Crystal & Symmetry & Case & Functional & Remark & Result \\
\hline
LiMg2Ag & Fm-3m & (110) surface, 9.4 Å film & SevenNet-l3i5 (machine-learned potential) & - & surface energy γ 0.5 J/m^2 \\
GaTe & - & 2D sheet & GGA-PBEsol & - & E_vac − E_VBM 5.3 eV \\
Fe2CoPd & P4/mmm & - & PET-OMat-S (machine-learned potential) & - & shear modulus (VRH average) 58.60 GPa; E_Hill 157.7 GPa; elastic constant C11 229.1 GPa; elastic constant C12 110.7 GPa; elastic constant C13 158.5 GPa; elastic constant C33 232.0 GPa \\
MoN & P63/mmc & neutral missing Mo atom (VMo) (site 2 of 2), under -1% of biaxial strain in the (0001) plane, 32-atom cell & GGA-PBE & - & mean radial displacement of the defect's first coordination shell (positive outward) 0.000 Å; maximum atomic displacement in the host lattice 0.092 Å \\
IrNiSi2 & Pmc21 & - & GGA-PBE & without LO-TO splitting & maximum zone-center phonon frequency (no LO-TO splitting) 421 1/cm \\
AlHfN2F & P-6m2 & - & GGA-PBE & - & average volume per atom 12 Å3/atom \\
MnFe2Co6Si3 & I4/mmm & - & GGA-PBE & - & largest atomic spin magnetic moment 3.056 μ_B \\
beta-NaFeO2-type ZnGeN2 & - & (100) surface, 8.1 Å film & MACE-MPA-0 (machine-learned potential) & - & surface energy γ 1.5 J/m^2 \\
ZrN & Immm & - & SCAN & - & mean density of states in a window of roughly ±0.4 eV centred on E_F 0.324 states/eV per atom \\
Ge4SSe3 & Pmc21 & sheet, 1 layer & optB88-vdW & - & calculated direct gap E_g,dir 1.340 eV \\
MoSeTe & P63mc & 2D sheet, 2 layers & PBE0@PBE & doubtful & electron affinity 2.9 eV \\
LaPd2Ge2 & I4/mmm & (100) surface, 6.5 Å film & GGA-PBE & - & WF 3.7 eV \\
LiInSnO4 & Pmc21 & neutral missing In atom (VIn), 28-atom cell & GGA-PBE & - & mean radial displacement of the defect's first coordination shell (positive outward) 0.204 Å; maximum atomic displacement in the host lattice 1.601 Å \\
Ti2Co3Al3 & P-4m2 & neutral missing Ti atom (VTi) (next to 8 Al and 4 Co), 32-atom cell & GGA-PBE & - & mean density of states in a window of roughly ±0.4 eV centred on E_F 0.899 states/eV per atom \\
Li4Au2SiSn & R3m & - & SCAN & - & mean density of states in a window of roughly ±0.4 eV centred on E_F 0.236 states/eV per atom \\
GaAlAs2 & Cm & (010) surface, 8.0 Å film & HSE06@PBE & - & calculated direct gap E_g,dir 2.146 eV \\